Compound; Theory; Remark; E_a from the adsorbed reactant [eV]; E_TS − E(gas-phase reactant) [eV]
the reaction BH3* → BH2* + H* on Ru(0001); rev-vdW-DF2; this method missed its lab check; 0.31; -2.70
Cl-transfer step from adsorbed ZnCl2 to the Ir(111) surface, ZnCl2* → ZnCl* + Cl*; RPBE//rev-vdW-DF2; the top lies below the separated reactants or products; -0.13; -0.70